When the net reaction MoCl5 (gas) + 3/2 Si3H8 (gas) ⟶ MoSi2 (solid) + 5/2 SiCl2 (gas) + 6 H2 (gas) is calculated with ωB97M(2) with measured sublimation enthalpies and rev-vdW-DF2's formation energy of the solid (remark: the same calculation in ωB97M-V missed its lab check), the reaction enthalpy at 298 K is -3.04 eV.
When F on O's site next to a vacancy of Be in wurtzite BeO (P63mc) (charge -1, atom: F with 3 Be at 1.68 to 1.70 Å, part of the defect) is calculated with r²SCAN, the net Bader charge on F in the ground state is -0.93 e.
We ran r²SCAN+rVV10 on OH-terminated MgO(111) (initial bridging hydroxyl density 13.1 nm⁻²) with 1.1 OH/nm² exchanged for F (0.92 nm² surface cell) and found that its ΔE_vac vs. the unmodified surface (referenced to the potential deep in the slab) is 0.28 eV.
When P21/c Hf0.5Zr0.5O2 with 6.25% of the cations replaced by Ba, charge-balanced by O vacancies at 3.12% site concentration (epitaxially strained to the (111) plane of the polar phase at 0% biaxial strain, in its own lowest-energy orientation, single Hf15Zr15Ba2O62 SQS) is calculated with r²SCAN+rVV10, the average QTAIM atomic charge of Ba is 1.54 e, the average QTAIM atomic charge of Hf is 2.71 e, the average QTAIM atomic charge of Zr is 2.67 e and the average QTAIM atomic charge of O is -1.35 e.
We ran r²SCAN ΔSCF on a Zn atom (neighbours O at 1.97, 2.00 and 2.06 Å; H at 1.58 Å; nearest metal Zn at 2.78 Å; 1.58 Å from the defect) at an O vacancy holding one H (charge +1; as H on metal; the missing O was bonded to 1 Ga and 2 Zn; nearest metals Zn at 1.6 Å, Zn at 1.9 Å, Ga at 2.8 Å, Ga at 3.2 Å and Ga at 3.4 Å) in non-crystalline Ga-Zn oxide of metal composition Ga:Zn = 1:1 (remark: not checked against measurements; a learned potential made the glass; includes a lasting rearrangement of the glass; without the cell's charged background, about 0.2 eV higher per unit of positive charge) and found that its Zn 2p chemical shift in binding energy, referenced to the average of all Zn sites in the defect-free film is 0.39 eV.
When a Zn atom (bonded to 5 O at 1.98 to 2.31 Å) in amorphous Ga-Zn oxide (Ga:Zn = 1:5) (defect-free, quenched sample 5) is calculated with LAK on r²SCAN geometries (remark: such values missed their lab check; a learned potential made the glass), the ⁶⁷Zn NQCC (C_Q) is -12.9 MHz.
When an O vacancy with added 2 F near the interface of nitrided SiO2 on the polar faces of 4H-SiC (0.9 Å into the amorphous SiO2 from interface 1, the Si face, (0001), of 4H-SiC against nitrided SiO2) is calculated with HSE (remark: one site in one model), the total spin magnetic moment (q = 0) is 0.00 Bohr magnetons.
When a bilayer of GaSe-type In2SSe (Se-In-In-S from the bottom) on GaSe-type In2SSe (S-In-In-Se from the bottom) in AbbA AccA stacking (sites lettered from the bottom, anions in capitals) is calculated with DFT-LDA (remark: not checked against measurements), the total energy relative to AbbA BaaB stacking is 70.27 meV per unit cell and the spacing of the atomic planes bounding the van der Waals gap is 3.667 Å.
We ran HSE on the Y_{Hf}-C_{O} complex in monoclinic HfO2 (P21/c, no. 14) (lowest-energy configuration for each charge state) (remark: it may have changed its form; not checked against measurements) and found that its formation energy at -2% (001) biaxial strain relative to the unstrained crystal, charge state +3, Fermi level at the valence band maximum is 238 meV.
When In adatom defect on a suspended 1T-ZrS2 monolayer is calculated with HSE (remark: the defect holds the carrier little better than the perfect sheet does; such values missed their lab check), the (2+/+) charge transition level above the VBM is -0.24 eV, the (2+/+) charge transition level below the CBM is 2.30 eV and the (+2/+1) charge transition level relative to the vacuum level is -7.35 eV.
We ran r²SCAN+rVV10//rev-vdW-DF2 on TiF3 on Si/Ti-terminated Ti5Si3(0001) (remark: the same calculation in rev-vdW-DF2 missed its lab check on binding energies; run without spin, with rev-vdW-DF2's change with spin added; the program warned about an electronic state) and found that its harmonic-oscillator adsorption free energy at 10 Pa, 200 °C is -2.37 eV, its harmonic-oscillator adsorption free energy at 10 Pa, 300 °C is -2.09 eV and its harmonic-oscillator adsorption free energy at 10 Pa, 400 °C is -1.81 eV.
We ran HISS on Mo on Al's site in alpha-Al2O3 (R-3c) (net spin 2 μB at charge +1 and 3 μB at charge 0) (remark: such barriers missed their lab check, and real ones can be far lower) and found that its ΔE_b for hole capture, q = 0 (classical, from potential energy curves along the configuration coordinate) is 1.73 eV and its E_b (Marcus), hole capture, q = 0 is 1.60 eV.